DFT results

Crystal; Space group; System; Method; Remark; Result
MgZn3S4; P3m1; -; GGA-PBEsol; without LO-TO splitting; maximum zone-center phonon frequency (no LO-TO splitting) 389 cm^-1
TaSnS8; No. 89; -; MS2; doubtful: it includes the strain energy of another functional's geometry; formation energy per atom -0.31 eV per atom
BaI2; P-3m1; -; PBEsol+D3(BJ); -; relative energy E_rel (reference: Pnma structure) 140.9 meV/atom
Mo2Se3Te; No. 156; -2.4% strain applied along the [11-20] axis; PBE+D3(BJ); -; "strain energy 6.698 meV/atom; σ_uniaxial (tensile > 0) -4.340 GPa"